Computed values

Q: What does HSE06 give for the (01-1) surface of Mn3Fe4V6O24 (P-1) (ending in O over half a plane of Mn2O2 and VO2, from the bulk band edges)?
A: The E_vac − E_VBM is 7.18 eV.

Task: estimate the r2SCAN result for face-centered cubic Au (1 1 0) (top layer Au, then Au).
Answer: vertical relaxation of surface gold (negative towards the centre of the slab) -0.12 Å

Task: estimate the r2SCAN with HSE06 band edges result for Ga(Ti) in triclinic Ti2O(PO4)2 (P-1) (site 2i at 0.14 0.38 0.31) (remark: further charges may be stable).
Answer: no. of unpaired e⁻ (charge 0) 1 and no. of unpaired e⁻ (charge -1) 0.00

Q: What does r2SCAN with HSE06 band edges give for Mg(La) in monoclinic LaTa3O9 (C2/m) (in the growth that favours it most) (remark: further charges may be stable)?
A: The formation energy E_f of the defect with charge +1 for a Fermi level at the top of the valence band is 2.23 eV and the formation energy E_f of the defect with charge -1 for a Fermi level at the top of the valence band is 3.76 eV.

Task: estimate the r2SCAN result for layered perovskite Sr2MoO4 (1 0 1) (I4/mmm) (top layer O, then Sr and, on the other side, top layer Sr, then O).
Answer: average surface energy 1.23 J/m2 and mean tensile surface stress averaged over in-plane directions 0.1 N/m

Q: What does r2SCAN give for monoclinic Nd2HgO4 (0 0 1) (C2/m) (top layer O, then Hg, from the bulk band edges) (remark: 4f levels left out)?
A: The E_vac − E_VBM is 6.30 eV.

Task: estimate the r2SCAN result for the (010) surface of NdNiAl4 (Cmcm) (ending in half a plane of Al over Al).
Answer: specific surface energy 1.34 J/m2

Q: What does r2SCAN with HSE06 band edges give for Eu(Sm) in triclinic SmBO3 (site 2i at 0.44 0.22 0.81, in the growth that favours it most)?
A: The E_form (EF at midgap) is 0.03 eV.

Task: estimate the r2SCAN result for orthorhombic Ti5C4N (0 0 1) (Immm) (top layer a half layer of TiN, then TiC).
Answer: vertical relaxation of surface titanium (negative towards the centre of the slab) -0.22 Å and vertical relaxation of surface nitrogen (negative towards the centre of the slab) -0.14 Å

Q: What does r2SCAN give for tetragonal Ba2AgAu3Zn4 (1 1 2) (P-4m2) (top layer AuZn, then Ba2AgAuZn2)?
A: The mean in-plane tensile surface stress is 0.1 N/m.

Q: What does r2SCAN give for tetragonal PdGa5 (1 1 0) (I4/mcm) (top layer 2 Ga, then Ga)?
A: The WF is 4.31 eV.

Task: estimate the r2SCAN with HSE06 band edges result for La(Sr) in monoclinic SrCuInS3 (P2_1/m) (in the growth that favours it most) (remark: further charges may be stable).
Answer: E_form (EF at midgap) 0.44 eV

Task: estimate the r2SCAN with HSE06 band edges result for Se(S) in triclinic Cu2ZnSnSe3S (P1) (in the growth that favours it most).
Answer: formation energy E_f of the defect with charge 0 for a Fermi level at the top of the valence band -0.09 eV

Q: What does HSE06 give for Li(Sn) in tetragonal Sn2O(SO4) (P-42_1c) (site 8e at 0.02 0.29 0.76)?
A: The transition level ε(1+/1-) measured from the VBM is 1.21 eV and the transition level ε(1+/1-) measured down from the CBM is 3.38 eV.

Q: What does r2SCAN with HSE06 band edges give for V(Sn) in cubic SnS2 (Fd-3m)?
A: The zero-phonon line for hole capture in charge state +1 is 1.05 eV, the relaxation energy for hole capture in charge state +1 is 0.85 eV, the ⟨ħω⟩ (h⁺ capture, initial q = +1) is 19 meV, the Huang–Rhys factor S (lower bound, hole capture, q = +1) is 44.5 and the classical barrier height Eb for nonradiative h⁺ capture at q = +1 is 0.01 eV.

Task: estimate the r2SCAN result for hexagonal BaZn3ScGaO7 (10-10) (P6_3mc) (top layer 2 O, then BaZnScO).
Answer: vertical relaxation of surface oxygen (negative towards the centre of the slab) -0.18 Å